Calculated properties

Within r2SCAN meta-GGA, an In atom (bonded to 5 O; 3.11 Å from the defect) at an O vacancy holding one H (charge +1; as H on metal; the missing O was bonded to 3 In; nearest metals In at 1.9 Å, In at 2.1 Å, In at 2.3 Å, In at 3.1 Å and Ga at 3.3 Å) in In-Ga-Zn oxide (amorphous, 2:1:1 metal atomic ratio) (remark: such values missed their lab check, which had only other elements; a learned potential made the glass) is found to have a ¹¹⁵In nuclear quadrupole coupling constant (C_Q) of -115 MHz and a η (EFG) of 0.71.
an extra Ni atom in amorphous La2Si2O7 (charge +1, mean over cells) was studied in r2SCAN meta-GGA (remark: a learned potential made the glass), where its Bader charge of nickel (Ni) at the saddle point of the diffusion hop equals 0.71 e, its total magnetic moment at the transition state of migration equals 1 μB, its nearest-neighbor distance of Ni at the transition state of migration equals 1.88 Å and its host strain energy at the saddle point of the hop equals 0.90 eV.
The C(O)–Va(O) pair in α-Al2O3 (spin-polarized, total moment 1 μB at charge state -1 and 0 μB at charge state -2, not the lowest-energy structure but a metastable one at charge state -2) was studied in DD-r2SCAN, where its ΔQ (-1/-2) equals 2.15 amu^½ Å and its largest atomic displacement between the -1 and -2 charge states equals 0.29 Å.
Within DFT-LDA, Er-doped polar orthorhombic HfO2 (Pca2₁) with Er on 6.25% of cation sites and charge-compensating vacancies on 1.56% of O sites (ε = 0% (biaxial), (111) film, Hf30Er2O63 SQS supercell, uniform P reversal along the tetragonal-mediated path) (remark: not checked against measurements) is found to have a polarization switching barrier of 60.8 meV per formula unit, an energy of the switched state relative to the initial state, with the dopant sites unchanged of 14.2 meV per formula unit and a P_s along c (ΔP/2) of 52.0 μC/cm².
Within r2SCAN meta-GGA, the 17 non-hydroxyl O atoms (those within 4 Å of the defect) at an O vacancy holding two H (charge +2; as one H on metal and a hydroxyl; the missing O was bonded to 1 In and 2 Ga; nearest metals Ga at 1.9 Å, In at 2.1 Å, Ga at 2.5 Å, In at 3.1 Å and Ga at 3.5 Å) in In-Ga-Zn oxide (amorphous, 2:3:1 metal atomic ratio) (remark: not checked against measurements; a learned potential made the glass; without the cell's charged background, about 0.2 eV higher per unit of positive charge) is found to have an average initial-state O 1s BE shift vs. the same atoms in the defect-free cell of 0.28 eV.
The Ge(La)–O(i) pair in hexagonal La2O3 (space group P-3m1, #164) (charge +2, spin 1/2, about C1 symmetry, nucleus: La with 7 O at 2.34 to 2.81 Å, 4.78 Å from the atom with the most spin) was studied in PBEsol on HSE06 geometries, where its N↑ − N↓ in the atom's Voronoi cell equals 0.002 electrons.
Within HSE06 (partly with r2SCAN force constants) + T-matrix and Boltzmann transport, the point defect N(O) in monoclinic HfO2 (space group P21/c, #14) (threefold O site, charge +4, 1 unpaired electron, N relaxed off the site, like an interstitial beside a vacancy, no free-carrier scattering, 1e20 defects/cm³, axes a < b < c) (remark: the same calculation in r2SCAN missed its lab check on dopants that give free carriers; the defect's scattering is probably a little low; leaves out scattering by the defect's spin or reorientation; the host's anharmonic force constants fit less well than usual) is found to have a lattice thermal conductivity along the a axis at 300 K of 9.75 W/mK, a κ_ph (∥ b, T = 300 K) of 10.2 W/mK and a κ_lat normal to the ab plane at 300 K of 8.55 W/mK.
A C atom (in C2H5Zn; bonded to 3 H and C) of the adsorbed product of the step O-H* + ZnEt2 → O-ZnEt* + C2H6 on (0001) surface of β-Si3N4 with OH and NH coverages of 6.0 and 6.0 nm⁻² (adsorbed at a surface density of 0.67 × 10¹⁴ per cm²) was studied in PBEsol ΔSCF on r2SCAN+rVV10 geometries (remark: not checked against measurements; the surface is metastable, as it has a lower form; the product may have lower forms), where its core-level C 1s binding-energy shift relative to C bonded to 3 H and C in gaseous ZnEt2 equals -0.36 eV.
the L10 TiAl(101) / 7.2 Cl atoms per nm² / L10 TiAl(101) junction (lower layer first, close-packed directions parallel, aligned electrodes) was studied in r2SCAN meta-GGA (remark: an idealized interface; a lower structure may exist), where its minimum Cl-Al distance equals 2.45 Å and its minimum Cl-Ti distance equals 2.39 Å.
Within HSE06 on r2SCAN geometries, an O atom (bonded to 4 Ga; 2.53 Å from the defect) at an O vacancy (charge +2; the missing O was bonded to 3 Ga; nearest metals Ga at 1.4 Å, Ga at 2.0 Å, Ga at 2.3 Å, Ga at 2.7 Å and Ga at 3.3 Å) in amorphous Ga2O3 (remark: such values missed their lab check; a learned potential made the glass; the sign means little, as η is near 1) is found to have a C_Q (e²qQ/h) of ¹⁷O of -3.71 MHz.
Sc on Si's site next to interstitial H in 4H-SiC (space group P63mc) (on the quasi-cubic site of Si, net spin 1 μB at charge -1 and 0 μB at charge -2, in a metastable form at charge -1) was studied in DD-r2SCAN (remark: one charge is never the lowest (negative U); such values missed their lab check), where its emission FWHM at 0 K for electron capture in charge state -1 equals 0.54 eV and its emission linewidth at 0 K for hole capture by the -2 charge state equals 0.33 eV.
Within ωB97X-D3(BJ), the first-order saddle point along the gas-phase oxidative-addition pathway from RhCl3 + CH4 to RhH(CH3)Cl3 (on the triplet surface) is found to have an abs(ν_imag) of 38 1/cm, a Hirshfeld fragment charge (first reactant) of -0.09 e and a sum of atomic spin populations over the first reactant of 1.98.
Ir on Ga's site in wurtzite GaN (space group P63mc) (charge 0, spin 1, about Cs symmetry, nucleus: Ga with 4 N at 1.94 to 1.96 Å, 3.22 Å from the atom with the most spin, mean of 2 alike) was studied in r2SCAN on HSE06 geometries, where its C_Q(⁶⁹Ga) equals 5.37 MHz and its N↑ − N↓ in the atom's Voronoi cell equals 0.009 electrons.
gaseous AsCl2(OiPr) (name: dichloro(isopropoxy)arsine) was studied in binary-encounter-Bethe (BEB) theory on G0W0 levels//ωB97X-D3(BJ) (remark: not checked against measurements), where its electron impact energy at maximum σ_ion equals 72 eV.
A Cl atom (bonded to Mo; one of 2 alike) of intact adsorbed MoO2Cl2 on AlN(10-10) slab with each top Al terminated by a single OH and each top N by a single H (adsorbed at a surface density of 1.08 × 10¹⁴ per cm²) was studied in r2SCAN ΔSCF on r2SCAN+rVV10 geometries (remark: its lab check passed, but had no case like this; the surface is metastable, as it has a lower form), where its Cl 2p3/2 core ionization energy (relative to the vacuum level of the surface with no adsorbate, calibrated using one experimental peak) equals 203.47 eV.
Within HISS, the W(Hf)–H(i) pair in ordered Hf0.5Zr0.5O2 (space group Pc, #7) (spin-polarized, total moment 2 μB at charge state -1 and 1 μB at charge state -2, not the lowest-energy structure but a metastable one at charge state -2) (remark: such values missed their lab check) is found to have a Franck–Condon shift d_FC in charge state -1, from the geometry of charge state -2 of 1.34 eV, a S_HR in charge state -1, from the geometry of charge state -2 of 56, a ħΩ (charge -1, -1/-2 configuration coordinate) of 20 meV, a Franck–Condon shift d_FC in charge state -2, from the geometry of charge state -1 of 1.16 eV, a S_HR in charge state -2, from the geometry of charge state -1 of 47 and a ħΩ (charge -2, -1/-2 configuration coordinate) of 20 meV.
gaseous Cu(dmap)2 (name: bis(1-dimethylamino-2-propoxo)copper) was studied in G0W0@ωB97X-D3(BJ)//ωB97X-D3(BJ) (remark: not checked against measurements), where its binding energy of occupied level 1, counted from the highest, with levels of like energy grouped equals 7.4 eV, its binding energy of occupied level 2, counted from the highest, with levels of like energy grouped equals 7.9 eV, its binding energy of occupied level 3, counted from the highest, with levels of like energy grouped equals 8.1 eV, its binding energy of occupied level 4, counted from the highest, with levels of like energy grouped equals 8.6 eV, its binding energy of occupied level 5, counted from the highest, with levels of like energy grouped equals 9.1 eV and its binding energy of occupied level 6, counted from the highest, with levels of like energy grouped equals 9.2 eV.
Within r2SCAN+rVV10, an unsupported w-ZnO(10-10) film (P6_3mc, 6 cation layers) ((2×1) supercell, clean surfaces, 2 N_O + 1 V_O per 34 Å², dopants in the outermost cation layer) (remark: not checked against measurements) is found to have an E_sol (NH3 in, H2O out) of 2.205 eV per N and an E_vac offset change vs. undoped film (dopant-side face − far face) of -0.57 eV.
the dissociation of adsorbed N2H4 into adsorbed NH2NH and H on Ir(211) with 1.6 preadsorbed Cp ligands per nm² (1.82 nm² surface supercell) was studied in r2SCAN+rVV10//rev-vdW-DF2 (remark: the same calculation in rev-vdW-DF2 missed its lab check on clean surfaces' barriers), where its reaction barrier measured from the adsorbed reactant equals 0.64 eV and its reverse reaction barrier with respect to separately adsorbed products equals 1.43 eV.
Within PBE0-D3(BJ) on a saddle from the learned potential OrbMol-v2, the gas-phase abstraction TaH3Cp2 + O → TaH2Cp2 + OH (remark: not checked against measurements; DFT didn't confirm this saddle; strong spin-orbit coupling is left out) is found to have a triplet-path TS energy relative to the isolated reactants (electronic, no ZPE) of -67.3 kJ/mol.
Within HISS, the Sb(Si)–Sb(Si) pair in c-Si (total magnetic moment 0 μB for q = +2 and 1 μB for q = +1) (remark: the pair isn't bound at some charges; depends on the cell's size; from an extrapolated curve; such barriers missed their lab check, and real ones can be far lower) is found to have a classical electron-capture energy barrier from the crossing of the configuration-coordinate curves, initial charge +2 of 1.91 eV.
An In atom (bonded to 5 O; 3.62 Å from the defect) at an O vacancy with one H 2.9 Å away (charge -1; as H on metal; the missing O was bonded to 1 In, 1 Ga and 2 Zn; the metals nearest to the vacant site are Ga at 1.7 Å, In at 1.9 Å, Zn at 2.2 Å, Zn at 2.3 Å and In at 3.6 Å) in amorphous In-Ga-Zn oxide (In:Ga:Zn = 3:2:1) was studied in r2SCAN meta-GGA (remark: such values missed their lab check, which had only other elements; a learned potential made the glass; it may ionize in a larger cell; metals trap two of the electrons, and in HSE06 such forms are almost never as stable as charge +1), where its ¹¹⁵In nuclear quadrupole coupling constant (C_Q) equals -197 MHz and its η (EFG) equals 0.85.
A surface Si atom (bonded to 4 Ni and Si, and to Ta of the adsorbate; 0.1 Å above the adsorbate-free surface's top heavy atom) beside reacted TaF5 (split into F4Ta (on Si) and F (on Si)) on bare (010) surface of NiSi (space group Pnma, b < a and b < c) (adsorbed at a surface density of 0.89 × 10¹⁴ per cm²) was studied in RPBE ΔSCF on r2SCAN+rVV10 geometries (remark: its lab check passed, but had no case like this; the thin slab distorts; the surface is metastable, as it has a lower form; other products may be lower), where its Si 2p3/2 BE (vs. E_F, one-point calibration to experiment) equals 98.98 eV and its Si 2p3/2 relative binding energy (substrate line set to zero) equals -0.70 eV.
Within r2SCAN+rVV10 on rev-vdW-DF2 geometries, an ordered monolayer of the thiol C6H6S (R-SH → RS* + ½ H2, R = phenyl) on (111) face of bare rhodium (remark: this kind of calculation missed its lab check; at one density or more, a ring has leant over, and binds through its carbons) is found to have a surface coverage that minimizes the energy per molecule (out of 3.22, 4.02 and 4.6) of 3.22 molecules/nm².
The point defect Ir(W) in WN (space group Pm-3m, #221) was studied in RPBE on r2SCAN geometries (remark: not checked against measurements), where its heat of solution of iridium (references: bulk Ir and bulk W) equals 2.13 eV.
Within r2SCAN meta-GGA, a Zn atom (bonded to 4 O; 3.27 Å from the defect) at interstitial H (charge -1; as H on metal; nearest metals Zn at 1.7 Å, Zn at 1.8 Å, Zn at 2.8 Å, Zn at 3.3 Å and Zn at 3.4 Å) in amorphous gallium-zinc oxide (1:5 Ga:Zn) (remark: not checked against measurements; a learned potential made the glass; usually not the lowest form at this charge; without the cell's charged background, about 0.2 eV higher per unit of positive charge; with the core hole its sign may differ) is found to have a Zn 1s BE shift (initial state only) vs. mean Zn BE of the defect-free film of -0.45 eV and an initial-state chemical shift of the Zn 1s XPS binding energy from the same atom's defect-free value of -0.17 eV.
The point defect Hg(Ti) in rutile (TiO2) (charge -1, spin 1/2, about Ci symmetry, nucleus: O with 2 Ti at 1.93 to 1.94 Å and 1 Hg at 2.13 Å, 2.13 Å from the atom with the most spin, mean of 2 alike) was studied in HSE06 hybrid DFT (remark: this charge is never the stable one), where its isotropic ¹⁷O hyperfine constant A_iso equals -43.6 MHz, its uniaxial hyperfine constant b of the oxygen-17 nucleus (A∥ = a + 2b) equals -36.6 MHz, its ¹⁷O quadrupolar coupling constant C_Q equals -6.65 MHz, its quadrupole asymmetry parameter equals 0.58, its N↑ − N↓ in the atom's Voronoi cell equals 0.223 electrons and its s-projected spin magnetization within the atom's PAW sphere equals 0.007 electrons.
Fe on Ga's site in Ga3AlP4 (space group P-43m) (an ordered alloy) was studied in r2SCAN meta-GGA, where its Bader charge of the Fe atom in charge state 0 equals 0.94 e, its Bader charge of the Fe atom in charge state -1 equals 0.80 e and its Bader charge of the Fe atom in charge state -2 equals 0.55 e.
An O atom (neighbours In at 2.19 Å (which has 5 O), In at 2.21 Å (5 O), In at 2.23 Å (6 O), In at 2.34 Å (5 O)) in amorphous indium-zinc oxide (5:1 In:Zn) (sample 4, generated by quenching, no defect introduced, smeared by 1 eV, energy axis anchored to the peak position measured for ZnO) was studied in LAK with a full core hole on r2SCAN geometries (remark: not checked against measurements; a learned potential made the glass), where its O K-edge XAS peak cross-section (1st of 2 peaks) equals 1.07 Mb and its maximum cross-section σ_max of O K-edge absorption peak 2 of 2 equals 0.85 Mb.
Cleavage through a sheet of C on N sites in the (10-10) plane of TaN (space group P-6m2) (WC-type structure, 2.95 C per nm² or 1 per 4 primitive cells of the plane, neutral cell, cut between atomic planes 1.70 Å apart, with N outermost on one side and Ta on the other, with C on the relaxed surface after cleaving, on the side cut with Ta outermost) was studied in r2SCAN meta-GGA (remark: r2SCAN probably overstates the clean faces' magnetism), where its net Bader charge of carbon equals -1.76 e, its minimum C-Ta distance equals 2.09 Å and its height h_C above the highest host surface atom equals -0.13 Å.
Within DD-RSH-CAM, interstitial Ni in YAG (Y3Al5O12) (space group Ia-3d) is found to have a closest nickel–oxygen distance, charge state +4 of 1.88 Å, a closest nickel–oxygen distance, charge state +3 of 1.88 Å, a closest nickel–oxygen distance, charge state +2 of 1.87 Å, a closest nickel–oxygen distance, charge state +1 of 1.88 Å and a closest nickel–oxygen distance, charge state 0 of 1.77 Å.
Within r2SCAN on HSE06 geometries, Be on C's site next to O on C's site in C (space group Fd-3m) (charge -1, spin 1/2, about Cs symmetry, nucleus: C with 3 C at 1.48 to 1.49 Å, with the most spin) (remark: in a test radical the isotropic part was over 25% off the all-electron value) is found to have an isotropic HFCC for ¹³C of 212 MHz and a ¹³C anisotropic hyperfine parameter b (A∥ = a + 2b) of 81.6 MHz.